{"formula": "hexagonal gallium(III) nitride", "case": "Mg_Ga defect, charge 0, spin 1/2, about C1 symmetry, nucleus: Ga with 4 N at 1.91 to 1.96 Å, 1.91 Å from the atom with the most spin, mean of 2 alike, the lower in isotropic coupling's size of 2 such", "xc": "PBEsol on HSE06 geometries", "remark": "may not be the lowest state of this charge; the cell is far too small for this state; not a gapped ground state in this method", "e²qQ/h for ⁶⁹Ga [MHz]": -11.1, "Voronoi spin population of the atom [electrons]": 0.000}
{"formula": "monoclinic IGZO (InGaZnO₄)", "sg": "P2/m, no. 10", "case": "Mg_Zn-Zn_Ga complex, Ga and Zn ordered in rows, charge 0, spin 1/2, about C1 symmetry, nucleus: Ga with 5 O at 1.88 to 2.00 Å, 1.94 Å from the atom with the most spin", "xc": "PBEsol on HSE06 geometries", "e²qQ/h for ⁶⁹Ga [MHz]": 16.3, "Voronoi spin population of the atom [electrons]": -0.006}
{"formula": "beta-gallium(III) oxide", "sg": "C2/m, no. 12", "case": "Mg_Ga defect, charge +1, spin 1, on the Ga site with 6 O at a mean 2.00 Å, about C1 symmetry, nucleus: Ga with 4 O at 1.82 to 1.90 Å, 4.3 Å from the atom with the most spin, mean of 2 alike", "xc": "r²SCAN on HSE06 geometries", "remark": "the sign means little, as η is near 1", "e²qQ/h for ⁶⁹Ga [MHz]": 24.8}